Calculated properties

* chlorinated m-HfO2(-111), Cl areal density 9.2 × 10¹⁴ cm⁻², reaction Hf(dmae)2* + Cl* + Hdmae(g) → Hf(dmae)3* + HCl(g) (dmae = 2-dimethylaminoethoxide) at a top Hf atom (originally bonded to 4 O and 3 Cl), 1.31 nm² cell: RPBE//r2SCAN+rVV10 (remark: not checked against measurements; includes the strain of a crowded layer; may include a rearrangement of the surface) reaction energy ΔE for taking up the ligand 0.84 eV
* InGaZnO4 (amorphous, bare surface), F atom (bonded to 2 Zn of the surface) of reacted ClF3 (split into ClF2 (on In and O) and F (on Zn)), coverage 0.86 per nm²: HSE06 ΔSCF on r2SCAN+rVV10 geometries (remark: not checked against measurements; one small patch, and a learned potential made the glass; other products may be lower) F 1s core-electron binding-energy shift relative to molecular ClF3 in the gas phase, F bound to Cl, mean over 3 atoms -3.36 eV
* hydroxylated rutile SnO2(110), with 4.7 terminal OH and 4.7 bridging OH per nm², ordered monolayer of the silanetriol C12H28O3Si (O-H* + R-Si(OH)3 → O-Si(OH)2R* + H2O, R = dodecyl), 4.66 molecules per nm², 2 per cell: rev-vdW-DF2 (remark: not checked against measurements; sensitive to the slab's thickness; the silanes aren't cross-linked; includes a rearrangement of the surface) per-molecule reaction energy ΔEr (from the uncoated surface and gaseous reactant, ΔEr < 0 favorable) -1.13 eV, area-normalized reaction energy with respect to the uncoated substrate and the vapor (negative values favorable) -5.3 eV/nm²
* Hf0.25Zr0.75O2 + 6.25 at.% Al (cation basis), orthorhombic Pbca, antipolar, with 1.56% of O sites empty to balance the dopant charge, stress-free, one quasi-random Zr23Hf7Al2O63 cell: r2SCAN+rVV10 effective coordination number of oxygen 3.3, mean bond distance of O to its bonded neighbours 2.121 Å
* CH2OH adsorbed on PF3-precovered Rh(111) with 3.0 PF3 per nm², 1.01 nm² cell: rev-vdW-DF2 nearest surface Rh distance from adsorbate C 2.06 Å, nearest surface Rh distance from adsorbate O 2.24 Å, r(C–H) within the adsorbate 1.10 Å, r(C–O) within the adsorbate 1.46 Å, r(O–H) within the adsorbate 0.98 Å
* amorphous In-Ga-Zn oxide (In:Ga:Zn = 2:1:2), O atom (bonded to 1 In, 1 Ga and 2 Zn; 2.49 Å from the defect) at an O vacancy (charge 0; the missing O was bonded to 2 In and 2 Ga; nearest metals In at 1.9 Å, Ga at 2.1 Å, Ga at 2.2 Å, In at 2.4 Å and Zn at 2.9 Å): r2SCAN (remark: not checked against measurements; a learned potential made the glass; it may ionize in a larger cell; with the core hole its sign may differ) initial-state ΔBE(O 1s) vs. the O mean in the defect-free film 0.70 eV, initial-state contribution to the O 1s binding energy shift, referenced to the same atom with no defect present 0.41 eV
* a Si vacancy near the interface of Al2O3 on Si(001), 4.6 Å into the Si from interface 2, the lower (001) face of Si against Al2O3, at a site bonded to 4 Si: TASK (remark: one site in one model; shallow levels aren't counted; a nearby site is lower; a lower state of another sort isn't counted) stable defect charge at EF − EV = 0, with EV that of Si 0.00 e, stable defect charge at the n-type limit of the Si gap (EF = E_CBM) -2 e
* alpha-TeO2 (P41212), Mn on Te's site: r2SCAN number of unpaired spins in charge state +3 0.0, number of unpaired spins in charge state +2 1, number of unpaired spins in charge state 0 3, number of unpaired spins in charge state -1 4, number of unpaired spins in charge state -2 5, on-site magnetic moment of Mn in the +2 charge state, integrated over the PAW sphere 0.97 μB
* In-Ga-Zn oxide (amorphous, 2:1:3 metal atomic ratio), In atom (bonded to 6 O at 2.09 to 2.47 Å), defect-free, quenched sample 6: LAK on r2SCAN geometries (remark: such values missed their lab check, which had only other elements; a learned potential made the glass; the sign means little, as η is near 1) ¹¹⁵In quadrupole coupling C_Q (eQV_zz/h) 124 MHz
* reaction Ir(CH2CHCHCH2)(Cp)* → Ir(CH2CHCHCH2)* + (Cp)* on Ir(111) precovered with 5.6 CO per nm², 1.61 nm² cell: harmonic transition-state theory on RPBE//rev-vdW-DF2 (remark: the saddle is mainly another motion than the bond's breaking; may be too fast, as any rise to the separated fragments isn't counted; the reactant is unbound in this method, so this means little) log10 of the forward rate constant in s⁻¹ at 200 °C -6.4, log10 of the forward rate constant in s⁻¹ at 300 °C -3.3, log10 of the forward rate constant in s⁻¹ at 400 °C -1.1
* subsurface interstitial F under the Si/Ti-terminated Ti5Si3(0001) surface, 2.1 F atoms/nm², most stable site up to 2.15 Å deep: BEEF-vdW on rescaled rev-vdW-DF2 geometries (remark: the same calculation in rev-vdW-DF2 missed its lab check on pure metals; not fully relaxed) absorption energy of fluorine with respect to gaseous HF minus half a molecule of H2 (negative values are exothermic) -1.03 eV
* (111) surface of silicon with one H atop every top-layer Si atom, etch step (*Si)2SiBr2 + Br2(g) → (*Si)SiBr3 + *SiBr (Br2 breaking the Si-Si back bond; once the site has reacted with 1 HBr), 1.15 nm² cell: rev-vdW-DF2//r2SCAN+rVV10 (remark: not checked against measurements) adsorption energy of the unreacted molecule (negative = exothermic) -0.42 eV